Computed values

We ran r2SCAN on CaCu5In7 (Imm2) and found that its bare conduction-electron plasma energy Ep is 5.29 eV, its minimum principal-axis bare plasma energy ħω_p,min is 5.10 eV, its lowest plasmon energy is 11.93 eV, its −ε1/ε2 at 633 nm is 0.70, its percentage of solar radiation absorbed by an opaque slab is 27 % and its light transmittance τv of a 10 nm layer is 15 %.